DFT results

At the HSE12s level, a (100)-oriented film of Ti2In5 (about 10 Å thick, with Ga for the outermost In) shows a density of states within about 0.2 eV of the Fermi level of 0.421 states/eV per atom, a spin polarisation near the Fermi level of -5.86 % and a largest spin moment on one atom of 1.395 μB. At the PBEsol level, MgSc3Fe2 in P4/mmm, No. 123 shows a density of states within about 0.2 eV of the Fermi level of 1.008 states/eV per atom, a shear modulus (Hill average) of 35.82 GPa, a Young's modulus (Hill average) of 93.40 GPa, an elastic constant C11 of 171.0 GPa, an elastic constant C12 of 49.42 GPa and an elastic constant C13 of 50.21 GPa. According to PBEsol, the (001) surface of NbNi3 in Pmmn (9.0 Å film) has a density of states within about 0.2 eV of the Fermi level of 0.686 states/eV per atom. According to PBEsol, a (001)-oriented surface of B1 ZrN (9.1 Å film) has a density of states within about 0.2 eV of the Fermi level of 0.412 states/eV per atom. According to HSE06, a (110)-oriented film of NiFe (about 10 Å thick ({110} on the underlying cubic axes), with Co for the outermost Fe) has a density of states within about 0.2 eV of the Fermi level of 0.281 states/eV per atom, a spin polarisation near the Fermi level of 9.38 % and a largest spin moment on one atom of 3.318 μB. At the HSE06 level, a (10-11)-oriented surface of CoPt2Al4 in R-3m, No. 166 (10.7 Å film) shows a density of states within about 0.2 eV of the Fermi level of 0.154 states/eV per atom. According to r2SCAN, a (100)-oriented surface of Zr2Rh2In in P4/mbm, No. 127 (7.5 Å film) has a density of states within about 0.2 eV of the Fermi level of 0.597 states/eV per atom. According to r2SCAN, a (110)-oriented surface of CoNi3 in P4/mmm, No. 123 (3.5 Å film) has a density of states within about 0.2 eV of the Fermi level of 1.267 states/eV per atom, a spin polarisation near the Fermi level of -74.57 % and a largest spin moment on one atom of 2.027 μB. At the LDA level, the (100) surface of Sc2CuGa2 in P4/mbm (12.9 Å film) shows a density of states within about 0.2 eV of the Fermi level of 0.827 states/eV per atom. At the PBEsol level, Hf3Zr2Mn in Cmmm shows a density of states within about 0.2 eV of the Fermi level of 0.686 states/eV per atom. According to v2-sregTM, the (10-10) surface of Co2AlSi2 in P-3m1 (13.5 Å film) has a density of states within about 0.2 eV of the Fermi level of 0.403 states/eV per atom. According to LDA, ScZr2Ni2 in P4/mbm has a density of states within about 0.2 eV of the Fermi level of 1.010 states/eV per atom. According to BEEF-vdW, a (100)-oriented surface of Pd4Au3Al in I4/mmm, No. 139 (10.2 Å film) has a density of states within about 0.2 eV of the Fermi level of 0.306 states/eV per atom. At the PBEsol level, a (10-11)-oriented surface of Sc2Hf3N4 in P-3m1, No. 164 (10.8 Å film) shows a density of states within about 0.2 eV of the Fermi level of 0.372 states/eV per atom. According to HSE06+D3(BJ), a nanosheet of ordered PtS0.25SeTe0.75 in Pm, No. 6 (2 layers) has a density of states within about 0.2 eV of the Fermi level of 0.166 states/eV per atom. At the PBEsol level, Ta2Mo in P4/nmm, No. 129 shows a density of states within about 0.2 eV of the Fermi level of 0.890 states/eV per atom, a shear modulus (Hill average) of 77.92 GPa, a Young's modulus (Hill average) of 209.9 GPa, an elastic constant C11 of 346.3 GPa, an elastic constant C12 of 174.0 GPa and an elastic constant C13 of 176.1 GPa. According to PBEsol+D3(BJ), Au3GeSb in P-1, No. 2 has a density of states within about 0.2 eV of the Fermi level of 0.327 states/eV per atom. At the HSE06 level, Ni4Al in Imma, No. 74 shows a density of states within about 0.2 eV of the Fermi level of 0.326 states/eV per atom, a spin polarisation near the Fermi level of -19.23 % and a largest spin moment on one atom of 0.757 μB. At the HSE06 level, the (110) surface of MoPt4 in I4/mmm (7.7 Å film) shows a density of states within about 0.2 eV of the Fermi level of 0.628 states/eV per atom. According to PBEsol, NiAu8 in I4/mmm, No. 139 has a density of states within about 0.2 eV of the Fermi level of 0.384 states/eV per atom. According to PBEsol, the (100) surface of Ti2Co3Al in Cmmm (8.2 Å film) has a density of states within about 0.2 eV of the Fermi level of 0.688 states/eV per atom and a largest spin moment on one atom of 0.000 μB. At the r2SCAN level, the (100) surface of YRu2Ge2 in I4/mmm (8.4 Å film) shows a density of states within about 0.2 eV of the Fermi level of 0.782 states/eV per atom. At the r2SCAN+SOC level, a (100)-oriented surface of PdAu4Ag3 in I4/mmm, No. 139 (6.1 Å film) shows a density of states within about 0.2 eV of the Fermi level of 0.305 states/eV per atom. At the PBEsol level, a (100)-oriented surface of TiV2Mn in Immm, No. 71 (5.8 Å film) shows a density of states within about 0.2 eV of the Fermi level of 1.189 states/eV per atom, a spin polarisation near the Fermi level of 20.13 % and a largest spin moment on one atom of 3.199 μB. At the PBEsol level, a (001)-oriented surface of TiSbTe in Immm, No. 71 (12.9 Å film) shows a density of states within about 0.2 eV of the Fermi level of 0.681 states/eV per atom. According to HISS, a (100)-oriented surface of Y5Bi4Se in I4/m, No. 87 (14.5 Å film) has a density of states within about 0.2 eV of the Fermi level of 0.205 states/eV per atom. According to vdW-DF-C09, a (0001)-oriented surface of Mg3La in P63/mmc, No. 194 (7.9 Å film) (remark: doubtful) has a density of states within about 0.2 eV of the Fermi level of 0.904 states/eV per atom. According to HSE06, a (101)-oriented surface of Cu2SiSe4 in I-42m, No. 121 (9.5 Å film) has a density of states within about 0.2 eV of the Fermi level of 0.405 states/eV per atom. According to HSE06, a (110)-oriented surface of Zr5C2N3 in I4/mmm, No. 139 (9.2 Å film) has a density of states within about 0.2 eV of the Fermi level of 0.172 states/eV per atom. At the LDA level, a (100)-oriented surface of Ba2SrAg in Pnma, No. 62 (8.5 Å film) shows a density of states within about 0.2 eV of the Fermi level of 1.269 states/eV per atom. According to HSEsol, the (010) surface of Fe2Hf3Si4 in C2/m (7.8 Å film) has a density of states within about 0.2 eV of the Fermi level of 0.303 states/eV per atom, a spin polarisation near the Fermi level of -0.19 % and a largest spin moment on one atom of 2.906 μB. At the N12 level, a (001)-oriented surface of Pd4Ag in Immm, No. 71 (6.9 Å film) shows a density of states within about 0.2 eV of the Fermi level of 1.877 states/eV per atom.